Compound  Symmetry  Case  Functional  Calculated energy gap [eV]
BiTeS  C2/m  +3.6% uniaxial strain along [010]  DFT-LDA  0.00
Ac4N2O3  C2/m  -  r2SCAN meta-GGA  1.80
V2PtC  R3m  -  DFT-LDA  0.00
In3AlP3Sb  R3m  -  BEEF-vdW  0.00